compound  symmetry  system  method  remark  result
Fe9O14  P2_1/c, no. 14  -  r2SCAN+U  -  shear modulus 87 GPa; Young's modulus 228 GPa
YPaO4  Fd-3m, no. 227  -  DFT (r2SCAN)  -  density 8.18 g/cm³; energy above competing phases 24 meV/atom; cohesive energy 7.64 eV/atom
Ca4Cd2As2Se3  P-3m1, no. 164  -  r2SCAN+rVV10  -  volume 25.0 Å³ per atom
La4GeN2  Cmcm  -  DFT (r2SCAN)  -  shear modulus 36 GPa; Young's modulus 94 GPa
BiAlB2O6  C2/c, no. 15  -  hybrid DFT (HSE06)  -  calculated band gap 4.79 eV
Cs3AuI2  P-3m1, no. 164  -  hybrid DFT (HSE06)  -  calculated least direct gap 3.79 eV
CsTh2As3  P-3m1, no. 164  -  r2SCAN+rVV10  -  density 6.97 g/cm³; energy above competing phases 4 meV/atom; cohesive energy 5.09 eV/atom
Cs2InIrTe2Se2  R-3m, no. 166  -  hybrid DFT (HSE06)  -  calculated band gap 1.21 eV
Na2Ti4O9  P-1, no. 2  -  r2SCAN+rVV10  -  formation energy -3.12 eV per atom
Ni2Pt7  P-31m  -  DFT (r2SCAN)  -  shear modulus 87 GPa; Young's modulus 234 GPa
GaAlTe2  P-1  -  r2SCAN+rVV10  -  volume 31.0 Å³ per atom
BeTe  P6_3mc, no. 186  interstitial H (H_i)  r2SCAN, against HSE06's band edges  -  defect's donor level, below the conduction-band bottom 2.14 eV; defect's deepest level, from the nearer band edge 0.76 eV; defect's acceptor level, above the valence-band top 0.76 eV; formation energy of interstitial H⁺ at the valence-band top 1.63 eV
W3TeS5  C2/m, no. 12  elements: metals  r2SCAN+rVV10  -  energy of the cheapest swap of two unlike atoms 9.53 eV
AlTiSbO6(001)  Pnc2, no. 30  -  DFT (r2SCAN)  may be polar  surface energy 1.65 J/m²
BaCu4Si  P-6m2, no. 187  -  DFT (r2SCAN)  -  shear modulus 32 GPa; Young's modulus 85 GPa
Ru11TcO47Br  P1, no. 1  gap: HSE06, wavelength: 589, thickness: 500  an independent-particle absorption spectrum (r2SCAN, shifted to HSE06's gap)  -  calculated height of the onset of absorption above the band gap 0.08 eV; refractive index at 589 nm 2.47; birefringence at 589 nm 0.025